r²SCAN+SOC run on Ir₆RhCo in #123 finished: magnetic anisotropy constant = 0.21 MJ/m³, magnetic anisotropy energy = 0.15 meV per magnetic atom
r²SCAN+SOC run on Co₅Fe₂Ge in #55 finished: magnetic anisotropy constant = 0.035 MJ/m³, magnetic anisotropy energy = 0.0028 meV per magnetic atom
r²SCAN+SOC run on CuCo₂Ge in #139 finished: magnetic anisotropy constant = 2.53 MJ/m³, magnetic anisotropy energy = 0.36 meV per magnetic atom
r²SCAN+SOC run on C5H11GdO8 in P21/m finished: magnetic anisotropy constant = 0.056 MJ/m³, magnetic anisotropy energy = 0.082 meV per magnetic atom
r²SCAN+SOC run on WNi₂Se₄ in #121 finished: magnetic anisotropy constant = 0.26 MJ/m³, magnetic anisotropy energy = 0.13 meV per magnetic atom
r²SCAN+SOC run on ZnPd₃Ni in #12 finished: magnetic anisotropy constant = 0.15 MJ/m³, magnetic anisotropy energy = 0.066 meV per magnetic atom, magnetic anisotropy field = 1.9 T, magnetic hardness parameter = 2.14, bound on the energy product = 8 kJ/m³
r²SCAN+SOC run on Rh₄Fe₃Mg in #166 finished: magnetic anisotropy constant = 0.36 MJ/m³
r²SCAN+SOC run on PtPd in #141 finished: magnetic anisotropy constant = -4.43 MJ/m³, magnetic anisotropy energy = -0.42 meV per magnetic atom
r²SCAN+SOC run on Co₂MnTi₃ in #123 finished: magnetic anisotropy constant = -0.011 MJ/m³, magnetic anisotropy energy = -0.0027 meV per magnetic atom
r²SCAN+SOC run on Fe₂Mn in #63 finished: magnetic anisotropy constant = 0.54 MJ/m³, magnetic anisotropy energy = 0.044 meV per magnetic atom, magnetic anisotropy field = 0.49 T, magnetic hardness parameter = 0.30, bound on the energy product = 893 kJ/m³
r²SCAN+SOC run on GaMn₄V₅ in #123 finished: magnetic anisotropy constant = -0.22 MJ/m³, magnetic anisotropy energy = -0.021 meV per magnetic atom
r²SCAN+SOC run on GdBiO3 in R-3 finished: magnetic anisotropy constant = -0.12 MJ/m³, magnetic anisotropy energy = -0.062 meV per magnetic atom
r²SCAN+SOC run on IrCrI₆ in #5 finished: magnetic anisotropy constant = 0.12 MJ/m³, magnetic anisotropy energy = 0.20 meV per magnetic atom
r²SCAN+SOC run on Zn₆CuFe in #123 finished: magnetic anisotropy constant = 0.021 MJ/m³, magnetic anisotropy energy = 0.014 meV per magnetic atom
r²SCAN+SOC run on Ir₂VNb in #123 finished: magnetic anisotropy constant = 0.11 MJ/m³, magnetic anisotropy energy = 0.041 meV per magnetic atom
r²SCAN+SOC run on VAlO₃ in #11 finished: magnetic anisotropy constant = 0.078 MJ/m³, magnetic anisotropy energy = 0.026 meV per magnetic atom
r²SCAN+SOC run on InAu₄Ti in #47 finished: magnetic anisotropy constant = 0.055 MJ/m³, magnetic anisotropy energy = 0.037 meV per magnetic atom
r²SCAN+SOC run on Fe₈MnY₃ in #160 finished: magnetic anisotropy constant = -0.0064 MJ/m³, magnetic anisotropy energy = -0.0008 meV per magnetic atom
r²SCAN+SOC run on Bi₂GdO₄Br in #123 finished: magnetic anisotropy constant = 0.071 MJ/m³, magnetic anisotropy energy = 0.063 meV per magnetic atom
r²SCAN+SOC run on Ti3MnNi2Al3 in P-62m finished: magnetic anisotropy constant = -0.27 MJ/m³, magnetic anisotropy energy = -0.053 meV per magnetic atom
r²SCAN+SOC run on Ni₅Mn in #65 finished: magnetic anisotropy constant = 0.17 MJ/m³, magnetic anisotropy energy = 0.012 meV per magnetic atom, magnetic anisotropy field = 0.34 T, magnetic hardness parameter = 0.37, bound on the energy product = 246 kJ/m³
r²SCAN+SOC run on SnMn₅ in #65 finished: magnetic anisotropy constant = 0.22 MJ/m³, magnetic anisotropy energy = 0.027 meV per magnetic atom
r²SCAN+SOC run on CsCo2S2 in I4/mmm finished: magnetic anisotropy constant = -1.01 MJ/m³, magnetic anisotropy energy = -0.33 meV per magnetic atom
r²SCAN+SOC run on Co₅Si₃ in #193 finished: magnetic anisotropy constant = 0.42 MJ/m³, magnetic anisotropy energy = 0.045 meV per magnetic atom, magnetic anisotropy field = 1.6 T, magnetic hardness parameter = 1.13, bound on the energy product = 82 kJ/m³
r²SCAN+SOC run on Fe₂N in #2 finished: magnetic anisotropy constant = 1.02 MJ/m³, magnetic anisotropy energy = 0.097 meV per magnetic atom, magnetic anisotropy field = 2.1 T, magnetic hardness parameter = 0.95, bound on the energy product = 282 kJ/m³
r²SCAN+SOC run on AlZnCo₂ in #123 finished: magnetic anisotropy constant = 0.40 MJ/m³, magnetic anisotropy energy = 0.057 meV per magnetic atom
r²SCAN+SOC run on LaMgMnGe2 in I-4m2 finished: magnetic anisotropy constant = 0.11 MJ/m³, magnetic anisotropy energy = 0.075 meV per magnetic atom, magnetic anisotropy field = 0.72 T, magnetic hardness parameter = 0.95
r²SCAN+SOC run on Ti3FeC in Cmcm finished: magnetic anisotropy constant = 0.10 MJ/m³, magnetic anisotropy energy = 0.042 meV per magnetic atom
r²SCAN+SOC run on Co₂LaSb₂ in #129 finished: magnetic anisotropy constant = -0.13 MJ/m³, magnetic anisotropy energy = -0.078 meV per magnetic atom
r²SCAN+SOC run on AlNi₆Ti in #123 finished: magnetic anisotropy constant = -0.0067 MJ/m³, magnetic anisotropy energy = -0.0007 meV per magnetic atom
r²SCAN+SOC run on Al₃MnY₂ in #194 finished: magnetic anisotropy constant = -0.066 MJ/m³, magnetic anisotropy energy = -0.049 meV per magnetic atom
r²SCAN+SOC run on Ti6Fe5Co in Cmmm finished: magnetic anisotropy constant = 0.012 MJ/m³, magnetic anisotropy energy = 0.0030 meV per magnetic atom